Calculated properties

We ran PBEsol ΔSCF on r²SCAN+rVV10 geometries on a surface Al atom (bonded to 3 O and F, and to Cl of the adsorbate; 1.4 Å below the adsorbate-free surface's top heavy atom) beside intact adsorbed BCl3 on amorphous Al2O3 with a surface fluorine density of 7.2 nm⁻² (adsorbed at a surface density of 0.90 × 10¹⁴ per cm²) (remark: its lab check passed, but had no case like this; one small patch, and a learned potential made the glass; the surface is metastable, as it has a lower form; partly dissociated, with a bond stretched by over 18%; at best metastable, as a reacted form is lower; a bond of the surface opens) and found that its core-level Al 2p3/2 binding-energy shift (relative to the substrate's own line) is 0.40 eV.